Computed values

CCSD(T)//ωB97X-D3(BJ) predicts that gaseous CrOF (name: fluorooxochromium) (remark: not checked against measurements; spin-contaminated) has an adiabatic ionization energy of 9.34 eV and an anion vertical detachment energy of 1.81 eV. r2SCAN gives an O atom (bonded to 3 In; 3.08 Å from the defect) at an O vacancy holding one H (charge +1; as H on metal; the missing O was bonded to 1 In and 2 Ga; nearest metals Ga at 2.1 Å, Ga at 2.5 Å, In at 3.1 Å, Ga at 3.2 Å and Ga at 3.6 Å) in a-InGaO (In:Ga = 2:1) (remark: not checked against measurements; a learned potential made the glass; without the cell's charged background, about 0.2 eV higher per unit of positive charge; with the core hole its sign may differ) an initial-state O 1s binding-energy shift (relative to its element's mean in the defect-free film) of -0.29 eV and an initial-state O 1s binding-energy shift (relative to the same atom without the defect) of 0.09 eV.